First-principles data

We ran r²SCAN on TiPd (Pm3̄m) (fixed HfPd cell) and found that its density of states within about 0.2 eV of the Fermi level is 1.532 states/eV per atom, its mean Fermi velocity is 2.910 10⁵ m/s, its spin polarisation near the Fermi level is 52.58 % and its largest spin moment on one atom is 0.834 μB.